DFT results

Compound & Space group & Method & Result \\
\hline
Sr$_{2}$Pd$_{3}$GaAl$_{4}$ & P$\bar{4}$m2, no. 115 & r²SCAN & elastic stiffness constant C$_{11}$ 108 GPa; elastic stiffness constant C$_{12}$ 50.9 GPa; elastic stiffness constant C$_{13}$ 75.7 GPa; elastic stiffness constant C$_{33}$ 102 GPa; elastic stiffness constant C$_{44}$ 25.1 GPa; elastic stiffness constant C$_{66}$ 16.9 GPa \\
BaLa$_{2}$TiN$_{4}$ & Cmcm, no. 63 & r²SCAN & formation energy from the elements -1.5 eV per atom \\
ZnAuO$_{2}$ & R$\bar{3}$m, no. 166 & r²SCAN & volume per atom 12 Å^3/atom \\
Ag5Al2F12 & C2/m & r²SCAN & elastic stiffness constant C$_{46}$ 1.9 GPa \\
AtFrO6Sr2 & R3 & HSE & calculated VBM–CBM gap 2.8 eV \\
Ti$_{2}$NiPtSn$_{2}$ & Pm, no. 6 & r²SCAN & K$_{0}$ 143 GPa \\
Tl$_{2}$Co$_{3}$F$_{8}$ & C2/m, no. 12 & HSE & calculated smallest direct gap 4.38 eV; calculated band gap with SOC 4.07 eV \\
Ti$_{3}$PdC & I4/mcm, no. 140 & r²SCAN & CIELAB lightness L* 74; a* value 1; yellowness (b*) -7; CIELAB chroma C* 7 \\
Ba7Pd2Ag2 & Imm2 & r²SCAN & d$_{NN}$(Ba–Pd) 3.30 Å; d$_{NN}$(Ba–Ag) 3.44 Å \\
Er2Co3Ge5 & C2/c & r²SCAN & average partial charge on erbium by Bader partitioning 1.62 e; average partial charge on cobalt by Bader partitioning -0.40 e; average partial charge on germanium by Bader partitioning -0.41 e \\
Cs$_{3}$As$_{5}$O$_{9}$ & P31m, no. 157 & r²SCAN & electron density-of-states effective mass 0.68 m0; N$_{c}$ at 300 K 1.4e+19 cm^-3; splitting between the lowest and second-lowest conduction bands 0.82 eV; hole effective mass 4.0 m0; effective hole mass for density of states calculations 6.9 m0; effective density of states at the valence band edge at 300 K 4.5e+20 cm^-3 \\
In$_{3}$NpF$_{7}$ & Cm, no. 8 & r²SCAN & electron density-of-states effective mass 25 m0; N$_{c}$ at 300 K 3.1e+21 cm^-3; energy distance to the next-lowest conduction band with the same spin orientation 0.13 eV; energy of the opposite-spin conduction band minimum above the CBM 0.46 eV; hole effective mass 2.5 m0; effective hole mass for density of states calculations 2.7 m0 \\